Simulation summary

## MnNi5 in Cmmm, transition: Curie
r2SCAN linear response results
T_C^MFA (linear response): 1474 K
Curie-Weiss temperature from linear response: 1474 K
linear-response magnon bandwidth W: 145 meV